DFT results

Formula	Space group	System	Theory	Calculated band gap [eV]
Fe6Ga2N	P4/mmm	+2.4% biaxial strain in the (001) plane	TM	0.00